Formula & System & Method & Remark & Result \\
\hline
α-cristobalite SiO$_2$(101) with 4.9 Q³ silanols/nm² & C atom (in C12H34N4Zr; bonded to 3 H and N; C-N 1.45 Å) of reacted Zr(NEtMe)4 (turned into C12H34N4Zr (with H2 from the slab, on O)), θ = 0.61 nm⁻² & HSE06 ΔSCF on r2SCAN+rVV10 geometries & its lab check passed, but had no case like this; other products may be lower & core-level C 1s binding energy (from the vacuum level of the adsorbate-free surface, calibrated to one measured line) 292.01 eV \\
SiH3CH3 adsorbed on W(110) & - & detailed balance with unit sticking on rev-vdW-DF2 & this method missed its lab check on binding energies & log10 of the desorption rate constant in s⁻¹ (200 °C) -13.6; log10 of the desorption rate constant in s⁻¹ (300 °C) -8.3; log10 of the desorption rate constant in s⁻¹ (400 °C) -4.7 \\
peroxide O-O bond arising from self-trapping of holes (net charge +2) in InGaZnO$_4$ glass cooled at 3 K ps⁻¹ & on atoms within a few Å of an O site at the VBM, initially bonded to Ga (1.80 Å), Zn (1.91 Å) and Zn (1.98 Å) & hybrid DFT (HSE06) & a learned potential made the glass; not checked against measurements, and a related check on crystals missed; a single hole may be bound too weakly; one site in one model & effective correlation energy U -0.31 eV \\
gaseous (ethyldimethylamine)trihydridoaluminium (AlH3(NEtMe2)) & C atom (bonded to 3 H and C), isolated-molecule calculation & r2SCAN on r2SCAN+rVV10 geometries & - & Bader charge of C (ground state) 0.01 e; Bader charge of C (with the core hole, counting its charge) -1.14 e \\